GFN1-xTB (tight binding) predicts that monoclinic Ge<sub>9</sub>Sn<sub>2</sub>Si (space group Cm, no. 8) (+0.75% uniaxial strain along [001]) has a volume of 25.3 Å³ per atom.